First-principles data

1. NbO2(ClO2) (space group P21): r2SCAN+rVV10 (remark: without LO-TO splitting) highest phonon wavenumber at q = 0 (without LO–TO splitting) 919 1/cm
2. Zn-Al compound ZnAl2 (space group P-3m1, #164): r2SCAN volume 15 Å³/atom